DFT results

r2SCAN run on HfN3NbZr (P3m1), +3% strain applied along the [0001] axis finished: electronic density of states near the Fermi level (within about 0.2 eV) = 0.332 states/eV per atom
PBEsol run on Co2FePd (C2/m) finished: electronic density of states near the Fermi level (within about 0.2 eV) = 1.087 states/eV per atom, average v_F = 2.745 10⁵ m/s, spin polarization P close to the Fermi level = -74.97 %, largest local spin magnetic moment μ_spin = 2.752 μ_B
r2SCAN run on AlP (P-6m2) finished: electronic density of states near the Fermi level (within about 0.2 eV) = 0.270 states/eV per atom, average v_F = 12.35 10⁵ m/s, Hill shear modulus = 32.79 GPa, VRH-averaged elastic modulus E = 88.28 GPa, total energy per atom referenced to the zinc-blende (B3) structure = 615.5 meV per atom, Hill-averaged Poisson ratio = 0.346
AM05 run on TaN (P63/mmc), -4.5% biaxial strain in the (0001) plane finished: electronic density of states near the Fermi level (within about 0.2 eV) = 0.177 states/eV per atom, average v_F = 6.251 10⁵ m/s, strain energy = 118.4 meV per atom, average in-plane stress (tensile positive) = -43.64 GPa
PBE run on PbGe7 (Pmm2), +4.5% shear strain between [100] and [010] finished: electronic density of states near the Fermi level (within about 0.2 eV) = 0.070 states/eV per atom
PBEsol run on Cr3Ge (Pm-3m), -2.25% (111) biaxial strain, out-of-plane dimension fixed finished: electronic density of states near the Fermi level (within about 0.2 eV) = 1.342 states/eV per atom, average v_F = 2.392 10⁵ m/s, strain energy = 21.64 meV per atom, average in-plane stress (tensile positive) = -13.46 GPa
LDA (VWN) run on Au4BaBi2 (R-3m), under biaxial strain of +2% in the (0001) plane finished: electronic density of states near the Fermi level (within about 0.2 eV) = 0.363 states/eV per atom
GFN1-xTB (tight binding) run on CGe3Si4 (Amm2), -0.8% strain applied along the [010] axis finished: electronic density of states near the Fermi level (within about 0.2 eV) = 0.159 states/eV per atom, strain energy = 0.514 meV per atom, σ (uniaxial, tension positive) = -1.022 GPa